alpha-Mg3Bi2 (P-3m1), Bi 4f7/2 core level | hybrid DFT (HSE06) | binding energy with respect to the top of the valence band: 155.19 eV
Ba3W2O9 (R-3c), O 1s photoelectron line, reference: IrO2, in space group 136 | DFT (r2SCAN) | binding energy with respect to the top of the valence band: 528.07 eV | shift in binding energy: -1.93 eV | initial-state contribution to the binding energy shift: -3.33 eV | BE shift due to core-hole screening: 1.40 eV
2H-SnS2, S 2p photoelectron line, reference: 2H-TaS2, in space group 194 | DFT (r2SCAN) | binding energy with respect to the top of the valence band: 160.26 eV | shift in binding energy: -0.55 eV | initial-state contribution to the binding energy shift: -0.86 eV | BE shift due to core-hole screening: 0.31 eV
SrSi2O5 (Cmce), O 1s core level | hybrid DFT (HSE06) | binding energy with respect to the top of the valence band: 528.00 eV
rhombohedral BiFeO3 (R3c), O 1s core level | r²SCAN+U | binding energy with respect to the top of the valence band: 527.93 eV
Bi4As2Se3 (P-3m1), Se 3d core level, reference: 2H-NbSe2, in space group 194 | DFT (r2SCAN) | binding energy with respect to the top of the valence band: 53.15 eV | shift in binding energy: 0.05 eV | initial-state contribution to the binding energy shift: 0.19 eV | BE shift due to core-hole screening: -0.14 eV
ordered Ga0.75Al0.25P (P-43m), Al 2p3/2 photoelectron line | hybrid DFT (HSE06) | binding energy with respect to the top of the valence band: 72.50 eV
C4H6F4Li2N2O11S4 (P-1), F 1s photoelectron line | hybrid DFT (HSE06) | binding energy with respect to the top of the valence band: 683.25 eV
ordered Mg0.5Zn0.5O (Pmc21), O 1s photoelectron line | hybrid DFT (HSE06) | binding energy with respect to the top of the valence band: 526.74 eV
delafossite-type CuNbN2, Nb 3d5/2 photoelectron line | hybrid DFT (HSE06) | binding energy with respect to the top of the valence band: 203.68 eV
wurtzite BP (P63mc), P 2p core level, reference: CoP, in space group 62 | DFT (r2SCAN) | binding energy with respect to the top of the valence band: 129.50 eV | shift in binding energy: 0.00 eV | initial-state contribution to the binding energy shift: -0.96 eV | BE shift due to core-hole screening: 0.96 eV
Mg3MoN4 (Pmn21), Mg 2p3/2 photoelectron line | hybrid DFT (HSE06) | binding energy with respect to the top of the valence band: 47.31 eV
Sr2SnMoO6 (P21/c), Sn 3d photoelectron line, reference: white tin, in space group 141 | DFT (r2SCAN) | binding energy with respect to the top of the valence band: 486.37 eV | shift in binding energy: 1.47 eV | initial-state contribution to the binding energy shift: 0.40 eV | BE shift due to core-hole screening: 1.07 eV
ordered Sn0.25Ge0.75O2 (Immm), O 1s photoelectron line | hybrid DFT (HSE06) | binding energy with respect to the top of the valence band: 527.50 eV
grattarolaite (Fe3O3(PO4)), P 2p3/2 photoelectron line | r²SCAN+U | binding energy with respect to the top of the valence band: 132.65 eV
Cr2O3 (R-3c), O 1s photoelectron line | r²SCAN+U | binding energy with respect to the top of the valence band: 528.91 eV
ordered Mg0.25Cd0.75Te (P-43m), Te 3d photoelectron line, reference: NiTe2, in space group 164 | DFT (r2SCAN) | binding energy with respect to the top of the valence band: 571.86 eV | shift in binding energy: -0.76 eV | initial-state contribution to the binding energy shift: -1.79 eV | BE shift due to core-hole screening: 1.03 eV
BaZn(BO3)F (P-6), Zn 2p3/2 photoelectron line | hybrid DFT (HSE06) | binding energy with respect to the top of the valence band: 1016.52 eV
Ta2Ni3S8 (Pbam), Ta 4f7/2 photoelectron line | hybrid DFT (HSE06) | binding energy with respect to the top of the valence band: 22.94 eV
scheelite CaWO4, Ca 2p photoelectron line, reference: calcium, in space group 225 | DFT (r2SCAN) | binding energy with respect to the top of the valence band: 344.12 eV | shift in binding energy: -2.08 eV | initial-state contribution to the binding energy shift: -4.94 eV | BE shift due to core-hole screening: 2.86 eV
Al3BN4 (Cm), B 1s photoelectron line | hybrid DFT (HSE06) | binding energy with respect to the top of the valence band: 188.81 eV
Sr7Hf(BO3)6 (R-3), Hf 4f7/2 photoelectron line | hybrid DFT (HSE06) | binding energy with respect to the top of the valence band: 14.21 eV
Cu2CdSiS4 (Pmn21), Cu 2p photoelectron line, reference: copper, in space group 225 | DFT (r2SCAN) | binding energy with respect to the top of the valence band: 932.32 eV | shift in binding energy: -0.38 eV | initial-state contribution to the binding energy shift: -1.54 eV | BE shift due to core-hole screening: 1.15 eV
MnSiO3 (P21/c), Si 2p3/2 core level | r²SCAN+U | binding energy with respect to the top of the valence band: 102.80 eV